{"compound": "W3ReSe7Te", "space_group": "Pm", "system": "phosphorus atom occupying a selenium lattice site (site 1 of 7), x_P = 14.3%", "method": "v2-sregTM", "remark": "doubtful: the average over energy may be far from the value at the Fermi level itself, and can even change the other way", "density of electronic states g(E) within roughly 0.4 eV on either side of the Fermi level [states/eV per atom]": 0.083}